Formula; Space group; Case; Method; Remark; Result; measured
Al₈As₇Sb; #5; Sn-for-As substitution (site 1 of 4), 3.57% Sn substitution; r2SCAN+rVV10; -; "computed widest band gap in the vicinity of the Fermi level 0.960 eV; computed energy of the lowest unoccupied state relative to the highest occupied state 0.243 eV"; -
SnPtS4; Imma; (110) surface, 5.1 Å film; PBE0@PBE; -; computed minimum direct band gap 1.689 eV; -
Al₇Ga (112̄0) surface; #166; slab thickness = 6.9 Å; WC; doubtful; density of states at the Fermi level 0.291 states/eV per atom; -
pyrite-type SnO₂; #205; -; GGA-PBE; -; formation energy from the elements -1.54 eV/atom; SnO2 (cassiterite, P42/mnm): formation enthalpy -581 kJ/mol (298 K)